Cu2ZrSe3 [C2/m] was studied in r2SCAN, where its volume equals 21 Å³/atom. Co5Ni7 [Cmmm] was studied in r2SCAN, where its formation energy equals 0.0 eV/atom. Within r2SCAN+rVV10, the (103) surface of Cd2TeSe [I-42d] is found to have a surface energy of 0.6 J/m2. Al4CON2 [I-42m] was studied in G₀W₀@r2SCAN, where its theoretical band gap by G0W0 equals 3.70 eV. Within RPBE, a (011)-oriented surface of HfZnAl [Imma] is found to have an adsorption energy of O by RPBE of -2.22 eV, an adsorption energy of CO by RPBE of -2.04 eV and an adsorption energy of O less that of CO by RPBE of -0.18 eV. A (10-10)-oriented surface of Nb2AlC MAX phase [P63/mmc] was studied in RPBE, where its adsorption energy of H by RPBE equals -0.528 eV. Within r2SCAN+U+rVV10, Na2Ni3O5 [P-1] is found to have a volume of 10 Å³/atom. Within r2SCAN+rVV10, MgC2 [P42/mnm] is found to have a bulk modulus of 85 GPa. GeSi3 [P-4m2] was studied in r2SCAN+rVV10, where its volume equals 21 Å³/atom. Ca2Ni3 [Cmce] was studied in r2SCAN, where its volume equals 18 Å³/atom. Within optB86b-vdW, AlSiTe3 [P-31m] is found to have a formation energy of -0.3 eV/atom. Within r2SCAN, a (310)-oriented surface of Mo3Ni [Pm-3n] (no spin) is found to have a surface energy of 3.0 J/m2. Within r2SCAN+U, La4NiMnTi2O12 [P-1] is found to have a bulk modulus of 163 GPa. Within r2SCAN, a neutral vacant Cd site in CaAu2Cd5 [Immm] is found to have a change of the net moment by a vacancy of 0.00 μB. Within TDDFT on the F centre (PBE0, in an embedded cluster), CsRbS [P4/nmm] is found to have a mean energy of the F centre's absorption band by TDDFT of 2.15 eV, a photon energy of the lowest part of the F centre's band by TDDFT of 2.024 eV and a splitting of the F centre's band by TDDFT of 0.19 eV. Within r2SCAN, a (301)-oriented surface of Pd8Pb [I4/mmm] (remark: on (301), with the saddle 0.68 eV below the gas) is found to have a barrier to splitting gaseous H2S in r2SCAN of 0.00 eV. Within PBEsol, Zn2SeS [P-4m2] is found to have a shear modulus of 31 GPa and a Young's modulus of 82 GPa. Within r2SCAN+rVV10, Zr2Zn [I4/mmm] is found to have a density of 6.79 g/cm³, an energy above competing phases of 22 meV/atom, a cohesive energy of 4.74 eV/atom and a states at Fermi level of 0.95 per eV per atom. Within r2SCAN, Zn15RuO12S4 [Cm] (remark: the magnetic order is undecided) is found to have a largest atomic moment of 1.16 μB, a magnetisation of 0.05 T and a lead of parallel spins over the best other order of -5 meV per magnetic atom. A (10-10)-oriented surface of Ba5Co5O14 [P-3m1] was studied in r2SCAN (remark: on (10−10), next to Ba and O), where its energy of H2's fragments side by side in r2SCAN equals 0.24 eV. Within r2SCAN+rVV10, SnS3 [P21/m] is found to have a volume of 24 Å³/atom. Within r2SCAN, Nb2Fe3Co [P63/mmc] (remark: the magnetic order is undecided) is found to have a magnetic moment of 1.5 μB/atom. Within the study of adsorption in HSE06 (starting from r2SCAN's structures), a (100)-oriented surface of ZrNi4In [F-43m] is found to have an adsorption energy of S by HSE06 of -2.34 eV. Tl3BiTe [P21/m] was studied in r2SCAN+rVV10, where its magnetic moment equals 0.0 μB/atom.